Calculated properties

Compound	Symmetry	Case	Functional	Remark	Result
ordered Sn$_{0.4}$Ge$_{0.6}$	R$\bar{3}$m, rhombohedral	biaxial ε$_{∥}$ = +0.8%, (0001) plane	PET-OMat-S (machine-learned potential)	-	average volume per atom 29.2 Å^3/atom
ordered Ga$_{0.8}$Al$_{0.2}$P	Imm2, orthorhombic	(001)-plane biaxial strain: -3.6%, cell clamped out of plane	revPBE+D3(BJ)	doubtful: differences from other cells or methods may come from unequal k-meshes, smearings or other settings	average electron effective mass 0.32 mₑ
Ga3ScO6	Cm	-3.6% biaxial strain in the (001) plane, other dimensions held	GFN1-xTB (tight binding)	-	E(ε) − E(0) 25.91 meV per atom; mean in-plane normal stress in the tension-positive convention -11.53 GPa
W$_{4}$Ag$_{3}$	Fmm2, orthorhombic	-	r2SCAN meta-GGA	-	average volume per atom 16.4 Å^3/atom
Ga2CS	R3m	-1% uniaxial strain along [0001]	DFT (PBE)	-	lowest zone-center optical phonon frequency (negative if imaginary) 101.4 cm^-1
ordered AlSb$_{0.5}$As$_{0.5}$	P$\bar{4}$m2, tetragonal	-	SevenNet-0 (machine-learned potential)	-	lowest zone-center optical phonon frequency (negative if imaginary) 87.62 cm^-1
AlB$_{3}$N$_{4}$	Pmm2, orthorhombic	under 1.5 GPa	PBE+D3(BJ)	-	lattice constant a 2.636 Å; b-axis length 6.150 Å; lattice parameter c 4.701 Å; mass density 2.516 g cm⁻³; mean NN distance 1.498 Å; minimum distance from B to its nearest neighbors 1.365 Å
HfSiC$_{2}$	Pm, monoclinic	-	DFT-LDA	doubtful: the gap is so narrow that the bands may be inverted	average electron effective mass 0.68 mₑ
ordered W$_{0.5}$Mo$_{0.5}$	Cmmm, orthorhombic	[001] axis strained uniaxially by +1%	EAM (force field)	-	average volume per atom 15.9 Å^3/atom
1T-tin disulfide	-	biaxial ε$_{∥}$ = +3%, (0001) plane	PBEsol+D3	-	average volume per atom 22.2 Å^3/atom
HgZn$_{2}$S$_{2}$Se	Imm2, orthorhombic	-	PET-MAD-S 1.6 (machine-learned potential)	-	compression modulus 64 GPa
Zr$_{4}$ZnGeC$_{2}$	P$\bar{6}$m2, hexagonal	uniaxial ε_[11$\bar{2}$0] = +2.4%, ε$_{⊥}$ = 0	DFT (PBE)	-	mean NN distance 2.470 Å; minimum distance from C to its nearest neighbors 2.297 Å; longest C bond length in the first coordination shell 2.333 Å